DFT results

Within RPBE against the same mixture, BeCaO2 (P3121, trigonal) (compare: mixture) is found to have a ΔE_RPBE vs. competing-phase mixture of 27 meV/atom. Within RPBE against the same mixture, NbPS (Immm, orthorhombic) (compare: mixture) is found to have a ΔE_RPBE vs. competing-phase mixture of 76 meV/atom. Within RPBE against the same mixture, half-Heusler TiFeTe (compare: mixture) is found to have a ΔE_RPBE vs. competing-phase mixture of 37 meV/atom. NaVO2(OH)2 (Fdd2) (compare: mixture) was studied in RPBE against the same mixture, where its ΔE_RPBE vs. competing-phase mixture equals 56 meV/atom. LiAlC2O6 (R-3, rhombohedral) (compare: mixture) was studied in RPBE against the same mixture, where its ΔE_RPBE vs. competing-phase mixture equals 67 meV/atom. KVO3·H2O (Pna21, orthorhombic) (compare: mixture) was studied in RPBE against the same mixture, where its ΔE_RPBE vs. competing-phase mixture equals 39 meV/atom. Within RPBE against the same mixture, Ge2SiO6 (C2, monoclinic) (compare: mixture) is found to have a ΔE_RPBE vs. competing-phase mixture of -43 meV/atom. Within RPBE against the same mixture, BaLa2MgO5 (I4/mcm) (compare: mixture) is found to have a ΔE_RPBE vs. competing-phase mixture of 51 meV/atom. Pt2Er3 (P-3m1, trigonal) (compare: mixture) was studied in RPBE against the same mixture, where its ΔE_RPBE vs. competing-phase mixture equals 29 meV/atom. BaLiHTe (P3m1, trigonal) (compare: mixture) was studied in RPBE against the same mixture, where its ΔE_RPBE vs. competing-phase mixture equals 29 meV/atom. Within RPBE against the same mixture, Zr3YN5 (Cm, monoclinic) (compare: mixture) is found to have a ΔE_RPBE vs. competing-phase mixture of 30 meV/atom. Within RPBE against the same mixture, Sn3Ca (Pm-3m, cubic) (compare: mixture) is found to have a ΔE_RPBE vs. competing-phase mixture of -12 meV/atom. ordered W0.25Mo1.75N3 (Cm, monoclinic) (compare: mixture) was studied in RPBE against the same mixture, where its ΔE_RPBE vs. competing-phase mixture equals 67 meV/atom.